DFT results

Calculations on N_O (site 2 of 7) in lanthanum dititanate (Cmc2₁) (7.14% N-doped) with r2SCAN0 (remark: doubtful) yield a calculated widest gap near the Fermi level of 3.067 eV. When undoped La2Ti2O7 (monoclinic perovskite, P21) is measured, the band gap is 3.8 eV.

With LDA, we obtain for Cd₆SSe₅ (Cm) a calculated widest gap near the Fermi level of 0.464 eV and a calculated gap between filled and empty levels of 0.464 eV.

Calculations on S substituting for Se (site 3 of 4) in In3GaSe4 (P3m1) (1 in 16) with HSE06@PBE yield a calculated widest gap near the Fermi level of 1.058 eV and a calculated gap between filled and empty levels of 1.058 eV.

With PBEsol, we obtain for S_N (next to 3 Si) in Zr₃Si₃N₈ (R3) (on 1 of 16 sublattice sites) a calculated widest gap near the Fermi level of 2.057 eV and a calculated gap between filled and empty levels of 0.000 eV.